{"formula": "wurtzite GaN", "sg": "P63mc", "case": "F on N's site next to a vacancy of Ga, charge +2, spin 3/2, about Cs symmetry, nucleus: Ga with 4 N at 1.93 to 1.94 Å, 1.93 Å from the atom with the most spin, mean of 2 alike, the higher in isotropic coupling's size of 2 such", "xc": "PBEsol on HSE06 geometries", "remark": "a state with opposed spins is lower; the ground state is unsure", "nuclear quadrupole coupling constant (NQCC) of gallium-69 [MHz]": 6.73, "local spin population from Voronoi analysis [electrons]": 0.000}
{"formula": "the gas-phase dissociation Ti(NMe2)2(OH) → Ti(NMe2)(OH) + NMe2", "xc": "ωB97M-V//ωB97X-D3(BJ)", "remark": "not checked against measurements", "D_0 [eV]": 3.51}
{"formula": "F on O's site in amorphous In-Ga-Zn oxide (In:Ga:Zn = 2:1:1)", "case": "at an O site originally bonded to Ga at 1.79 Å, Zn at 1.93 Å, In at 2.08 Å", "xc": "HSE06 (relaxed in HSE06)", "remark": "a learned potential made the glass; not checked against measurements; one site in one model", "V_O filling energy per ½F2 (charge 0 vacant, +1 occupied, εF at the CBM, negative if energy is released) [eV]": -4.59, "V_O filling energy per ½F2 (charge +2 vacant, +1 occupied, εF at the CBM, negative if energy is released) [eV]": -4.92}
{"formula": "amorphous In-Ga-Zn oxide (In:Ga:Zn = 10:1:1)", "case": "O atom (bonded to 3 In; 3.95 Å from the defect) at interstitial H (charge -1; as a hydroxyl; nearest metals Zn at 2.3 Å, Ga at 2.4 Å, In at 2.6 Å, In at 2.6 Å and In at 2.9 Å)", "xc": "LAK on r2SCAN geometries", "remark": "such values missed their lab check; a learned potential made the glass; it may ionize in a larger cell; metals trap two of the electrons, and in HSE06 such forms are almost never as stable as charge +1; includes a lasting rearrangement of the glass", "¹⁷O C_Q [MHz]": 4.65}